Task: estimate the r2SCAN on r2SCAN+rVV10 geometries result for a surface Ir atom (bonded to H and 9 Ir, and to B of the adsorbate; 0.1 Å above the adsorbate-free surface's top heavy atom; one of 2 alike) beside reacted B2H6 (split into B2H3 (on Ir) and 3 × H (on Ir)) on pristine iridium (111) substrate (θ = 0.98 nm⁻²) (remark: other products may be lower).
Answer: Bader charge of Ir (ground state) -0.17 e, Bader charge of Ir (with the core hole, counting its charge) -0.33 e and range of the initial-state Ir 4f7/2 shifts over the like atoms (highest less lowest) 0.22 eV